{"compound": "I41/amd TiO2 (anatase) as a freestanding (001) slab 6 cation layers thick", "system": "1 adsorbed H2O per face in a 2×2 cell (57 Å²)", "method": "one-shot HSE06 on r2SCAN+rVV10 orbitals and geometries", "remark": "not checked against measurements; these methods wrongly put other TiO2 phases below rutile", "energy relative to bulk rutile (P42/mnm) and isolated H2O at 0 K [meV per cation]": 117.9, "ΔE_bulk of the parent crystal vs. rutile (P42/mnm) [meV per cation]": -90.5}